TASK gives a gallium dangling bond back-bonded to three arsenic atoms near the interface of Al2O3 with the (110) surface of In0.5Ga0.5As (1.1 Å into the In0.5Ga0.5As from interface 1, the upper (110) face of In0.5Ga0.5As against Al2O3) (remark: one site in one model; one charge is only metastable; a charge may be bound only by the small cell; the same calculation in HSE06 failed its lab check on Si and SiC) an E(+1/-1) − E_V, with E_V of In0.5Ga0.5As of 0.87 eV and an E(0/-1) − E_V, with E_V of In0.5Ga0.5As of 0.84 eV.